Formula	Space group	System	Method	Remark	Result
monoclinic TiAl₅	C2/m	(010) surface plane, 17.1 Å thick layer	HSE06	-	density of states within about 0.2 eV of the Fermi level 0.400 states/eV per atom
triclinic ordered PtSn₀.₂₅Ge₀.₇₅Se	P1	-	rMS-RPBEl	doubtful: it includes the strain energy of another functional's geometry	energy of mixing from PtSnSe and PtGeSe in the Pca21 structure 17.20 meV/atom
rhombohedral YZnPS	R3̄m	two-dimensional (2D) nanosheet, 1 layer thick	HISS	-	ionization potential 7.12 eV
monoclinic NaOsF₆	C2	-	BLYP	-	largest spin moment on one atom 2.010 μB
tetragonal Mg₄IrCu₃	P4/mmm	neutral iridium vacancy, supercell of 32 atoms	rMS-RPBEl	-	density of states within about 0.4 eV of the Fermi level 0.354 states/eV per atom
monoclinic ordered Sn₀.₄Ge₀.₆S₀.₂Te₀.₈	Cm	-	GGA-PBEsol	-	density 6.230 g/cm³; mean distance from Te to its 3 nearest neighbours 2.902 Å
Pd5HgSe	P4/mmm	neutral Hg vacancy, 28-atom cell, from the pure elements	GGA-PBEsol	-	formation energy 2.44 eV
trigonal YAgSe₂	P3̄m1	-	r²SCAN	-	electron effective mass 0.63 m_e
monoclinic ordered Sc₀.₂₅In₀.₅Al₀.₂₅N	P2/m	neutral indium vacancy (site 1 of 2), supercell of 32 atoms	GGA-PBEsol	doubtful: the moment doesn't fit the electron count, so bands are partly filled on this k-mesh	calculated widest gap near the Fermi level 1.537 eV; calculated gap between filled and empty levels 0.000 eV
monoclinic Ba₂MnO₃	C2/c	lanthanum replacing barium (site 2 of 2), substitution level 1/8	r²SCAN	not the ground state	net spin moment of the cell 19 μB; largest spin moment on one atom 3.993 μB
monoclinic Ni₃Sn₂Sb₂	Cm	-	MACE-MPA-0 (machine-learned potential)	without LO-TO splitting	highest zone-center phonon 220 cm-1
tetragonal KScTe₄	P4/nbm	-	HSE06	-	volume 32.3 Å³/atom
Cs2InBr3Cl2	Cm	-	r²SCAN	-	density 3.610 g/cm³; mean distance to the nearest neighbour 2.829 Å; lattice constant a 10.15 Å; lattice constant b 11.16 Å; lattice constant c 7.552 Å; β of the conventional cell 132.0 °
rhombohedral TaCo₂Ni	R3̄m	-	GGA-PBEsol	-	lattice constant a 5.112 Å; lattice constant c 18.52 Å; density 12.74 g/cm³; mean distance to the nearest neighbour 2.461 Å; shortest distance between two atoms 2.415 Å
triclinic Ba₃CoC₄	P1̄	-	HSE12	-	calculated band gap 0.00 eV
tetragonal Pd₅Ni	P4/mmm	(110) surface plane, 7.7 Å thick layer	r²SCAN	-	magnetic moment 0.43 μB/atom
orthorhombic TiNb₂Si₆	C222	(001) surface plane, 13.1 Å thick layer	PET-OMat-S (machine-learned potential)	-	surface energy 1.87 J/m2
tetragonal Cu₂NiAsS₄	I4̄2m	(100) surface plane, 7.8 Å thick layer	HSE06	-	density of states within about 0.2 eV of the Fermi level 0.234 states/eV per atom
tetragonal ordered Mg₀.₈Hg₀.₂Se₀.₂Te₀.₈	I4̄	-	PET-OMat-S+D3(BJ) (machine-learned potential)	-	shear modulus (Hill average) 12.08 GPa; Young's modulus (Hill average) 32.93 GPa; elastic constant C11 52.97 GPa; elastic constant C12 31.66 GPa; elastic constant C13 35.54 GPa; elastic constant C33 49.29 GPa
tetragonal CoRhNi₄Si₆	I4/mmm	-	r²SCAN	-	volume 11.2 Å³/atom
Yb2O2S	P-3m1	-	r²SCAN	-	median energy of the optical transitions 8.215 eV
orthorhombic Nb₂MoGe₆	C222	(001) surface plane, 20.1 Å thick layer	r²SCAN	-	mean distance to the nearest neighbour 2.601 Å; distance between the film's outermost nuclei 18.23 Å; shortest distance between two atoms 2.547 Å
orthorhombic Ta₂Rh₃	Fdd2	-	vdW-DF-cx	-	density of states within about 0.2 eV of the Fermi level 0.694 states/eV per atom
Co5Pt3Pd2	P4/mmm	Au substituting for Co (next to 4 Co, 4 Pd and 4 Pt), 20% Au	PBEsol+DMFT	-	largest lasting moment of a d shell in the paramagnet 1.859 μB; largest instantaneous moment of a d shell 1.963 μB